Simulation summary

SevenNet-l3i5 (machine-learned potential) run on monoclinic TaMoGe2Si2 [C2/m], (100) facet, 8.1 Å film finished: γ_surf = 0.9 J/m^2
PBE run on Ba2ScTaS6 [R-3], (11-20) surface, 3.5 Å film finished: γ_surf = 0.7 J/m^2
rigid-ion Morse (force field) run on Mg2ZnO3 [C2/m], (001) surface, 5.7 Å film finished: γ_surf = 1.6 J/m^2
PBE run on Sr2ZrTiO6 [I4/m], (100) surface, 11.4 Å film finished: γ_surf = 0.9 J/m^2
r²SCAN run on tetragonal ZrTiN2 [P4/mmm], (110) facet, 6.7 Å film (remark: doubtful: it includes the strain energy of another functional's geometry) finished: γ_surf = 1.4 J/m^2
PBEsol run on Heusler Co2FeGe, (110) facet, 6.0 Å film finished: γ_surf = 1.9 J/m^2
PBE run on tetragonal BaSrHf2O6 [I-42m], (100) facet, 11.6 Å film (remark: doubtful: it includes the strain energy of another functional's geometry) finished: γ_surf = 1.2 J/m^2
SevenNet-0 (machine-learned potential) run on tetragonal LaNi2Si2 [I4/mmm], (100) facet, 4.1 Å film finished: γ_surf = 1.1 J/m^2
PBE run on rhombohedral iron palladium (FePd) [R-3m], (11-20) facet, 8.2 Å film finished: γ_surf = 1.6 J/m^2
r²SCAN run on tetragonal platinum(II) oxide (PtO) [P42/mmc], (101) facet, 10.7 Å film finished: γ_surf = 1.1 J/m^2
PBE run on hexagonal HfGa [P-6m2], (11-20) facet, 9.4 Å film finished: γ_surf = 1.3 J/m^2
PBEsol run on rhombohedral RbYS2 [R-3m], (11-20) facet, 6.1 Å film finished: γ_surf = 0.8 J/m^2
PW91 run on rhombohedral MgZnTe2 [R3m], (11-20) facet, 4.4 Å film (remark: doubtful: it includes the strain energy of another functional's geometry) finished: γ_surf = 0.2 J/m^2
PET-OMAD-S (machine-learned potential) run on rhombohedral potassium lutetium sulfide (KLuS2) [R-3m], (11-20) facet, 8.0 Å film finished: γ_surf = 0.6 J/m^2
PET-MAD-S 1.6 (machine-learned potential) run on rhombohedral GaAlO3 [R-3], (11-20) facet, 9.8 Å film finished: γ_surf = 1.9 J/m^2
PET-OMAD-S (machine-learned potential) run on indium phosphide (InP), (110) facet, 10.5 Å film finished: γ_surf = 0.7 J/m^2 [experiment: surface energy = 0.86 J/m² ((110) face, fracture surface energy)]
r²SCAN run on rhombohedral CdNiSe2 [R3m], (11-20) facet, 4.1 Å film (remark: doubtful: it includes the strain energy of another functional's geometry) finished: γ_surf = 0.4 J/m^2
EAM (force field) run on fluorite-type Al2Cu, (111) facet, 9.9 Å film finished: γ_surf = 1.1 J/m^2
PBE run on LiAlS2 [R3m], (11-20) surface, 9.5 Å film finished: γ_surf = 0.3 J/m^2
r²SCAN run on InAlO3 [R3c], (11-20) surface, 7.8 Å film finished: γ_surf = 1.5 J/m^2
PET-MAD-S 1.6 (machine-learned potential) run on monoclinic Ge2STe [Cm], (010) facet, 6.0 Å film finished: γ_surf = 0.4 J/m^2
PBE run on orthorhombic PdAg3 [Pnnm], (100) facet, 7.5 Å film finished: γ_surf = 0.9 J/m^2
PBEsol run on tetragonal In5P3Bi2 [I-4m2], (100) facet, 4.4 Å film finished: γ_surf = 0.4 J/m^2
PW91 run on orthorhombic Ta2Mo [Fmmm], (001) facet, 13.6 Å film (remark: doubtful: it includes the strain energy of another functional's geometry) finished: γ_surf = 2.5 J/m^2